DFT results

| Crystal | Space group | Method | Remark | Result |
|---|---|---|---|---|
| PrFe2Ge2 | No. 139 | r²SCAN | 4f moments left out | log moment slope with log volume 0.61; hydrostatic bulk modulus 104 GPa |
| SrLa2Te4 | Cmcm | r²SCAN with spin–orbit coupling | - | r2SCAN gap with the coupling 0.94 eV |